DFT results

At the HSE06 (relaxed in HSE06) level, substitutional N at the O site in low-density amorphous InGaZnO4 (ρ = 5.53 g/cm³) (oxygen site, original nearest neighbors: Zn 1.98 Å, In 2.15 Å, In 2.40 Å, In 2.40 Å) (remark: a learned potential made the glass; not checked against measurements, and a related check on crystals missed; one site in one model) shows an effective correlation energy U of -0.62 eV.